First-principles data

- Sn2Ir [Fm-3m]: DFT (LDA) (remark: doubtful: it includes the strain energy of another functional's geometry) formation energy from the elements -0.30 eV atom⁻¹
- WGeSi [I4mm]: vdW-DF (remark: doubtful: it includes the strain energy of another functional's geometry) formation energy from the elements 0.21 eV atom⁻¹
- ZrSiO4 [I41/amd], neutral Zr vacancy, 36-atom cell, from the pure elements: PET-OMat-S (machine-learned potential) defect formation enthalpy ΔHf 17.62 eV
- Ga3As2Bi [I-4m2], (100) surface, 8.5 Å film: DFT (PBE) mean nearest-neighbour (NN) spacing 2.531 angstrom, vertical distance between the film's topmost and bottommost nuclei 7.010 angstrom, shortest interatomic distance 2.461 angstrom
- ordered InSe0.5S0.5 [P-3m1]: PBE+D3(BJ) elastic stiffness constant C13 13.22 GPa, elastic stiffness constant C33 37.43 GPa, elastic stiffness constant C44 9.38 GPa
- β-Si3N4 [P63/m], Ga on the Si site, site fraction 1/12: DFT (PBEsol) cell parameter a 7.700 angstrom, c-axis length 2.929 angstrom, doped-site bond distance d_avg, averaged over the 4 nearest neighbours 1.871 angstrom, relative change in volume per atom 2.195 %
- Th2AlH4 [I4/mcm], neutral Al vacancy, 42-atom cell: DFT (r2SCAN) mean radial displacement of the defect's first coordination shell (positive outward) -0.021 angstrom, largest host-atom relaxation distance 0.139 angstrom
- Mo3NbTa [R3m], (11-20) surface plane, t_film = 4.5 Å: DFT (PBE) E_vac − EF 4.42 eV
- ZnBe5O6 [P31m]: DFT (PBE) static εr 8.2
- SiGe [Imm2], As substituting for Ge, under +1.2% of biaxial strain in the (110) plane, 1 in 16: PET-OMat-S (machine-learned potential) ΔE_sub 0.22 eV
- ordered CuBr0.25Cl0.75 [P-43m]: GFN1-xTB (tight binding) volume 21.7 Å³ per atom
- romarchite (SnO), two-dimensional (2D) nanosheet, 3L: r²SCAN+D3(BJ) mean nearest-neighbour (NN) spacing 2.222 angstrom, thickness d from the bottommost to the topmost atom 11.99 angstrom, average interlayer spacing 4.830 angstrom
- TiSnSiO6 [P1]: MACE-MPA-0 (machine-learned potential) isotropic aggregate VS 2.115 km s⁻¹, elastic-constant Debye temperature TD 272.5 K
- orthorhombic SrSnO3 [Pnma], (001) surface, 11.6 Å film: PET-OMAD-S+D3(BJ) (machine-learned potential) γ_surf 1.64 J m-2
- ZrTi3O8 [Cmmm], neutral Zr vacancy, 48-atom cell: DFT (LDA) mean radial displacement of the defect's first coordination shell (positive outward) 0.119 angstrom, largest host-atom relaxation distance 0.179 angstrom
- InScO3 [R-3], (0001) surface plane, t_film = 18.9 Å: hybrid DFT (HSE06) EA 2.43 eV